Computed values

## clean (100) surface of TiN, reaction [C8H17O3P]H* + MoCl5 → [C8H17O3P]MoCl4* + HCl at a full inhibitor layer of octylphosphonic acid (bound by OctPO3H2 → PC8H18O3* + ½ H2; 5.0 per nm²), 1.78 nm² cell
r2SCAN+rVV10 results
Bader charge on the reacting O atom in the transition state: -1.48 e
Bader charge on the reacting H atom in the transition state: 0.56 e
Bader charge on the reacting Mo atom in the transition state: 1.68 e
Bader charge on the reacting Cl atom in the transition state: -0.64 e

## amorphous Ta₂O₅ with 4.7 OH/nm² after ruthenocene reacts as O-H* + RuCp2 → O-Ru(C₅H₅)* + CpH, reaction Ru(C5H5)* + H2 → RuH(C5H5)* + H* (with that H on an atom that held the fragment), 1.27 nm² cell
r2SCAN+rVV10 results
remark: one patch of a glass that a learned potential made; the slab has a lower form
Bader charge on the reacting O atom in the transition state: -1.25 e
Bader charge on the reacting Ru atom in the transition state: 0.74 e

## hydroxylated monoclinic HfO₂(1̄11) slab with a terminal OH density of 2.3 nm⁻² and a bridging OH density of 2.3 nm⁻², reaction C4H9S* → C4H8 + S* + H* at a full inhibitor layer of butanethiol (bound by BuSH + OH* → C4H9S* + H2O; 3.8 per nm²), 1.31 nm² cell
r2SCAN+rVV10 results
Bader charge on the reacting O atom in the transition state: -1.27 e
Bader charge on the reacting S atom in the transition state: -1.05 e
Bader charge on the reacting H atom in the transition state: 0.48 e

## α-cristobalite SiO2(101) with 4.9 single silanols per nm², reaction O-H* + HfCp(NMe2)3 → O-Hf(NMe2)3* + CpH (with further changes of bonds; HfCp(NMe2)3 = (cyclopentadienyl)tris(dimethylamido)hafnium), 1.63 nm² cell
r2SCAN+rVV10 results
Bader charge on the reacting O atom in the transition state: -1.50 e
Bader charge on the reacting H atom in the transition state: 0.44 e
Bader charge on the reacting Hf atom in the transition state: 2.45 e

## amorphous Al₂O₃ surface bearing 7.2 OH groups per nm², reaction GaCl3 → GaCl2* + Cl* at a full inhibitor layer of aniline (bound by aniline + OH* → C6H6N* + H2O; 4.5 per nm²), 1.11 nm² cell
r2SCAN+rVV10 results
remark: one patch of a glass that a learned potential made; the slab has a lower form
Bader charge on the reacting O atom in the transition state: -1.62 e
Bader charge on the reacting Al atom in the transition state: 2.58 e
Bader charge on the reacting Ga atom in the transition state: 1.70 e
Bader charge on the reacting Cl atom in the transition state: -0.63 e